{"compound": "monoclinic hafnium dioxide", "space_group": "P21/c", "system": "pair made of W on the Hf site and Mg on the Hf site, charge -1, spin 1/2, about C1 symmetry, nucleus: W with 7 O at 1.86 to 2.22 Å, part of the defect and with the most spin", "method": "DD-PBE0 on HSE06 geometries", "Voronoi atomic spin population ρ [electrons]": 0.754}